{"formula": "Ga2Mg6Pt", "sg": "No. 189", "xc": "optB88-vdW", "remark": "doubtful: it includes the strain energy of another functional's geometry", "E_f [eV/atom]": -0.38}
{"formula": "CGe2Pb2Si3", "sg": "No. 5", "xc": "hybrid DFT (HSE06)", "E_f [eV/atom]": 0.42}
{"formula": "Cd2SrBr6", "sg": "P-62m", "xc": "vdW-DF3-opt1", "E_f [eV/atom]": -1.40}
{"formula": "AsB4PSb2", "sg": "No. 25", "xc": "DFT (LDA)", "remark": "doubtful: it includes the strain energy of another functional's geometry", "E_f [eV/atom]": 0.16}
{"formula": "ordered MgAl1.5Ga0.5O4", "sg": "No. 8", "xc": "WC", "remark": "doubtful: it includes the strain energy of another functional's geometry", "E_f [eV/atom]": -2.81}
{"formula": "As2Ba2Sr", "sg": "No. 164", "xc": "PET-MAD-S 1.6 (machine-learned potential)", "E_f [eV/atom]": -1.32}
{"formula": "6R-I2Pb", "xc": "DFT (LDA)", "E_f [eV/atom]": -0.95, "lab value": "I2Pb (P-3m1): formation enthalpy = -41.77 kcal/mol (298 K)"}
{"formula": "ordered WTe1.25Se0.75", "sg": "No. 8", "xc": "r2SCAN+rVV10+SOC", "remark": "doubtful: it includes the strain energy of another functional's geometry", "E_f [eV/atom]": -0.24}
{"formula": "AuInNiPd", "sg": "No. 47", "xc": "BLYP", "E_f [eV/atom]": -0.14}
{"formula": "CaMgSrTe3", "sg": "No. 15", "xc": "PET-OMat-S (machine-learned potential)", "E_f [eV/atom]": -1.36}
{"formula": "PtW", "sg": "No. 2", "xc": "hybrid DFT (HSE06)", "remark": "doubtful: it includes the strain energy of another functional's geometry", "E_f [eV/atom]": -0.18}
{"formula": "GaInSe4Zn", "sg": "No. 82", "xc": "PET-OMAD-S (machine-learned potential)", "E_f [eV/atom]": -0.59}
{"formula": "chalcopyrite InLiSe2", "sg": "No. 122", "xc": "hybrid DFT (HSE06)", "E_f [eV/atom]": -1.01}
{"formula": "Ca2FN", "sg": "No. 141", "xc": "MS0", "E_f [eV/atom]": -2.07}
{"formula": "Hg3SSe3Te2Zn3", "sg": "No. 8", "xc": "DFT (r2SCAN)", "E_f [eV/atom]": -0.46}
{"formula": "Br3CsRb2", "sg": "No. 164", "xc": "PET-MAD-S 1.6 (machine-learned potential)", "E_f [eV/atom]": -2.11}
{"formula": "F6PdSr", "sg": "No. 225", "xc": "r2SCAN+D3(BJ)", "E_f [eV/atom]": -2.50}
{"formula": "Ga7NP6", "sg": "No. 160", "xc": "DFT (LDA)", "remark": "doubtful: it includes the strain energy of another functional's geometry", "E_f [eV/atom]": -0.35}
{"formula": "HfSn3S3Se5", "sg": "P3m1", "xc": "r2SCAN+D3(BJ)", "E_f [eV/atom]": -0.79}
{"formula": "ordered Cs0.5Rb1.5TlInTe2", "sg": "No. 6", "xc": "DFT (LDA)", "E_f [eV/atom]": -0.61}
{"formula": "ordered InP0.75As0.25", "sg": "No. 25", "xc": "hybrid DFT (HSE06)", "E_f [eV/atom]": -0.33}
{"formula": "SiZr", "sg": "No. 225", "xc": "DFT (r2SCAN)", "E_f [eV/atom]": -0.75, "lab value": "SiZr (phase not stated): formation enthalpy = -35.4 kcal/mol (298 K)"}
{"formula": "galena (PbS)", "xc": "rVV10", "E_f [eV/atom]": -0.69, "lab value": "formation enthalpy = -100 kJ/mol (298 K)"}
{"formula": "Fr2PI5", "sg": "I4mm", "xc": "hybrid DFT (HSE06)", "E_f [eV/atom]": -0.93}
{"formula": "YScAs2", "sg": "R-3m", "xc": "PET-OMAD-S (machine-learned potential)", "E_f [eV/atom]": -1.49}
{"formula": "V8Rh", "sg": "I4/mmm", "xc": "DFT (r2SCAN)", "E_f [eV/atom]": -0.19}
{"formula": "Ba2Ga4Te5Se3", "sg": "Pm", "xc": "PET-OMat-S (machine-learned potential)", "E_f [eV/atom]": -0.90}
{"formula": "N4NbY3", "sg": "No. 65", "xc": "DFT-PBEsol", "E_f [eV/atom]": -1.69}
{"formula": "CHf2NTa", "sg": "No. 160", "xc": "vdW-DF-cx", "remark": "doubtful: it includes the strain energy of another functional's geometry", "E_f [eV/atom]": -1.22}
{"formula": "AgAu2BrSe3Te", "sg": "No. 8", "xc": "hybrid DFT (HSE06)", "remark": "doubtful: it relaxed to a cell whose proportions differ from the given one's by over 8%", "E_f [eV/atom]": -0.09}
{"formula": "InIrPdSc", "sg": "No. 119", "xc": "DFT-PBEsol", "E_f [eV/atom]": -0.73}
{"formula": "AuNbTi", "sg": "No. 129", "xc": "hybrid DFT (HSE06)", "E_f [eV/atom]": -0.29}